Computed values

(0001)-oriented wurtzite-type Al₀.₇₅Sc₀.₂₅N between Zr(0001) electrodes at zero bias, 8 cation planes thick, ordered alloy with zigzag chains of the rarer cation, hcp Zr strained to fit the film, single domain, planes counted from the interface that the polarization points away from
functional: r2SCAN+rVV10
remark: not checked against measurements; an interface reacted
DOS at the Fermi level in cation layer 1: 0.082 per eV per cation
DOS at the Fermi level in cation layer 2: 0.0056 per eV per cation
DOS at the Fermi level in cation layer 3: 0.00080 per eV per cation
DOS at the Fermi level in cation layer 4: 0.00011 per eV per cation
DOS at the Fermi level in cation layer 5: 0.00024 per eV per cation
DOS at the Fermi level in cation layer 6: 0.0012 per eV per cation

a shorted capacitor of wurtzite GaN (0001) between W-ended WN(0001) electrodes, 8 cation planes thick, NiAs-type WN strained to fit the film, single domain, planes counted from the interface that the polarization points away from
functional: r2SCAN+rVV10
remark: not checked against measurements; an interface reacted
DOS at the Fermi level in cation layer 1: 0.033 per eV per cation
DOS at the Fermi level in cation layer 2: 0.0041 per eV per cation
DOS at the Fermi level in cation layer 3: 0.00084 per eV per cation
DOS at the Fermi level in cation layer 4: 0.00023 per eV per cation
DOS at the Fermi level in cation layer 5: 0.00049 per eV per cation
DOS at the Fermi level in cation layer 6: 0.0027 per eV per cation

shorted capacitor of monoclinic (P21/c) ZrO2 (001) between Si-ended CoSi2(001) electrodes, 8 cation planes thick, clamped to the polar phase's lattice, twofold axis a along the polar phase's long axis, fluorite-type CoSi2 strained to fit the film, abrupt single-domain model, planes counted from an interface, mean of both sides
functional: r2SCAN+rVV10
remark: not checked against measurements
DOS at the Fermi level in cation layer 1: 0.086 per eV per cation
DOS at the Fermi level in cation layer 2: 0.0045 per eV per cation
DOS at the Fermi level in cation layer 3: 0.00029 per eV per cation
DOS at the Fermi level in cation layer 4: 1.8e-05 per eV per cation

slab of Pca2_1 Hf₀.₅Zr₀.₅O₂(111) in contact on both sides with the (111) surface of short-circuited rhodium electrodes, 6 cation planes thick, ordered alloy, fcc Rh strained to fit the film, abrupt single-domain model, polarization counted from cubic fluorite, polarized from bottom to top, with one O vacancy just under cation plane 3 from the bottom (by its place in the cubic fluorite), on a site that is fourfold in the bulk, one per 45 Å², neutral cell, planes counted from the interface that the polarization points away from
functional: r2SCAN+rVV10
remark: not checked against measurements
DOS at the Fermi level in cation layer 1: 0.059 per eV per cation
DOS at the Fermi level in cation layer 2: 0.091 per eV per cation
DOS at the Fermi level in cation layer 3: 0.42 per eV per cation
DOS at the Fermi level in cation layer 4: 0.012 per eV per cation
DOS at the Fermi level in cation layer 5: 0.0050 per eV per cation
DOS at the Fermi level in cation layer 6: 0.082 per eV per cation

a shorted capacitor of polar (Pca21) Hf0.5Zr0.5O2 (001) between Ti-ended TiN(111) electrodes, 8 cation planes thick, ordered alloy, rock-salt TiN strained to fit the film, abrupt single-domain model, polarization counted from cubic fluorite, polarized from bottom to top, with one O vacancy in the outermost layer at the bottom interface, one per 79 Å², neutral cell, planes counted from the interface that the polarization points away from
functional: r2SCAN+rVV10
remark: not checked against measurements; the film became distorted at an interface
DOS at the Fermi level in cation layer 1: 0.26 per eV per cation
DOS at the Fermi level in cation layer 2: 0.015 per eV per cation
DOS at the Fermi level in cation layer 3: 0.0021 per eV per cation
DOS at the Fermi level in cation layer 4: 0.00037 per eV per cation
DOS at the Fermi level in cation layer 5: 0.0013 per eV per cation
DOS at the Fermi level in cation layer 6: 0.016 per eV per cation

short-circuited SrRuO₃/PbTiO₃/SrRuO₃ (001) capacitor with a tetragonal P4mm film and SrO-terminated electrodes, 17 cation planes thick, ending in TiO2, cubic perovskite SrRuO3 strained to fit the film, abrupt single-domain model, with Al in place of all the outermost cations at its top interface, polarized toward the top interface, reached by spontaneous reversal from the opposite polarity, planes counted from the interface that the polarization points away from
functional: r2SCAN+rVV10
remark: not checked against measurements
DOS at the Fermi level in cation layer 1: 0.013 per eV per cation
DOS at the Fermi level in cation layer 2: 0.0043 per eV per cation
DOS at the Fermi level in cation layer 3: 0.00046 per eV per cation
DOS at the Fermi level in cation layer 4: 0.00033 per eV per cation
DOS at the Fermi level in cation layer 5: 2.9e-05 per eV per cation
DOS at the Fermi level in cation layer 6: 3.4e-05 per eV per cation

wurtzite-phase GaN(0001) layer between two platinum (111) contacts held at the same potential, 8 cation planes thick, fcc Pt strained to fit the film, abrupt single-domain model, planes counted from the interface that the polarization points away from
functional: r2SCAN+rVV10
remark: not checked against measurements
DOS at the Fermi level in cation layer 1: 0.026 per eV per cation
DOS at the Fermi level in cation layer 2: 0.0032 per eV per cation
DOS at the Fermi level in cation layer 3: 0.00054 per eV per cation
DOS at the Fermi level in cation layer 4: 0.00023 per eV per cation
DOS at the Fermi level in cation layer 5: 0.00054 per eV per cation
DOS at the Fermi level in cation layer 6: 0.0023 per eV per cation

a shorted capacitor of tetragonal (P4mm) BaTiO3 (001) between Al(001) electrodes, 17 cation planes thick, ending in TiO2, fcc Al strained to fit the film, abrupt single-domain model, planes counted from the interface that the polarization points away from
functional: r2SCAN+rVV10
remark: not checked against measurements
DOS at the Fermi level in cation layer 1: 1.1 per eV per cation
DOS at the Fermi level in cation layer 2: 0.013 per eV per cation
DOS at the Fermi level in cation layer 3: 0.43 per eV per cation
DOS at the Fermi level in cation layer 4: 0.0044 per eV per cation
DOS at the Fermi level in cation layer 5: 0.24 per eV per cation
DOS at the Fermi level in cation layer 6: 0.0028 per eV per cation